Calculated properties

Crystal & Symmetry & Case & Theory & Result \\
\hline
BaSrTaNbO$_6$ & F-43m & - & r²SCAN+rVV10 & density of states N(E) averaged over approximately E$_F$ ± 0.4 eV 0.258 states/eV per atom \\
Nb2SSe3 & P-6m2 & Ta substituting for Nb (site 1 of 3), 1 in 12 & r²SCAN+D3(BJ)-ATM+SOC & density of states N(E) averaged over approximately E$_F$ ± 0.4 eV 0.698 states/eV per atom \\
Au4In3Sn3 & P3m1 & Pt substituting for Au (site 4 of 4), 8.33% Pt & DFT-r2SCAN & density of states N(E) averaged over approximately E$_F$ ± 0.4 eV 0.337 states/eV per atom \\
Cu5GaAl2 & I4/mmm & - & DFT-PBEsol & bulk elastic modulus 142 GPa \\
WIr$_5$Al$_4$(101) surface & P4/mmm & 11.4 Å film & SG4 & work function φ 4.0 eV \\
Y5Ga2Sn & Fmmm & Sb substituting for Sn, 1 in 4 & HISS & density of states N(E) averaged over approximately E$_F$ ± 0.4 eV 0.627 states/eV per atom \\
Mg$_6$Ga$_2$N & Fm-3m & - & PET-OMAD-S (machine-learned potential) & Hill shear modulus 31.50 GPa; VRH-averaged elastic modulus E 79.27 GPa; single-crystal elastic constant C11 85.68 GPa; single-crystal elastic constant C12 39.06 GPa; single-crystal elastic constant C44 38.55 GPa; VRH Poisson's ratio 0.258 \\
Fe$_{13}$Sn$_2$Ge & P4/mmm & - & DFT-r2SCAN & heat of formation 0.0 eV atom⁻¹ \\